First-principles data

Crystal & System & lab value & Method & Ionisation energy [eV] \\
\hline
rocksalt sodium iodide(1 1 0) slab & film 9.1 angstroms in thickness & NaI (Fm-3m): ionisation energy 7.3 eV (photoemission threshold) & r²SCAN & 5.96 \\